DFT results

Q: What does HSE06 hybrid DFT give for the (100) CuDyEuS3 surface in Pnma (S termination above Dy and S, from the bulk band edges) (remark: 4f levels left out)?
A: The electron affinity is 3.8 eV.

Task: estimate the HSE06 hybrid DFT result for the (30-1) As3Ge2Mg2P surface in C2 (As3Ge2Mg2P termination above As3Ge2Mg2P, from the bulk band edges).
Answer: electron affinity 3.8 eV

Task: estimate the HSE06 hybrid DFT result for the (100) Ag3N5O6 surface in Cmc21 (AgN3 termination above O, from the bulk band edges).
Answer: electron affinity 2.9 eV

Task: estimate the r2SCAN meta-GGA result for the (10-10) BaH2 surface in P63/mmc (half a layer of H termination above BaH, from the bulk band edges).
Answer: electron affinity 1.8 eV

Task: estimate the HSE06 hybrid DFT result for the (110) Cu3Sb4Tb3 surface in I-43d (half a layer of TbCu termination above Sb, from the bulk band edges) (remark: 4f levels left out).
Answer: electron affinity 3.3 eV

Q: What does r2SCAN meta-GGA give for the (001) surface of CaGa2S4 in Fddd (ending in half a plane of Ca over S, Ga2S2, S and Ca, from the bulk band edges)?
A: The electron affinity is 1.9 eV.

Q: What does r2SCAN meta-GGA give for the (110) Al2Cu2Se3Te surface in C2 (Cu termination above Se, from the bulk band edges)?
A: The electron affinity is 3.7 eV.

Q: What does HSE06 hybrid DFT give for the (110) AgGaSSe surface in I212121 (Se termination above AgGa, from the bulk band edges)?
A: The electron affinity is 4.4 eV.

Q: What does r2SCAN+U give for the (100) surface of CaMnO3 in Pnma (ending in 2 O over Ca, from the bulk band edges)?
A: The electron affinity is 5.4 eV.

Task: estimate the r2SCAN+rVV10 result for the (111) surface of SrSe2F10 in C2/c (ending in F over half a plane of F, F (out of SeF2), half a plane of F, half a plane of F, SeF (out of SeF2), half a plane of F, Se and Sr, from the bulk band edges).
Answer: electron affinity 4.1 eV

Q: What does r2SCAN meta-GGA give for the (100) BaMgSi surface in Pnma (Ba termination above Mg, from the bulk band edges) (remark: The ionisation energy lies outside the usual range, so it may be wrong)?
A: The electron affinity is 1.4 eV.

Q: What does HSE06 hybrid DFT give for the (110) B36CSc2Si9 surface in Cm (B termination above Sc, from the bulk band edges)?
A: The electron affinity is 3.7 eV.

Q: What does HSE06 hybrid DFT give for the (001) O3V surface in C2/m (half a layer of O termination above half a layer of O and 2 O, from the bulk band edges)?
A: The electron affinity is 6.6 eV.

Q: What does HSE06 hybrid DFT give for the (100) GeHf3O8 surface in P-43m (2 O termination above HfGe, from the bulk band edges)?
A: The electron affinity is 2.6 eV.

Task: estimate the HSE06 hybrid DFT result for the (100) AlAs4In3 surface in P-43m (half a layer of In termination above 2 As, from the bulk band edges).
Answer: electron affinity 4.0 eV

Task: estimate the r2SCAN meta-GGA result for the (001) HfO4Zr surface in P21 (O termination above O and Hf, from the bulk band edges).
Answer: electron affinity 3.4 eV